First-principles data

tetragonal Pd$_5$Cu$_4$ (#139)
functional: EAM (force field)
B$_0$: 158 GPa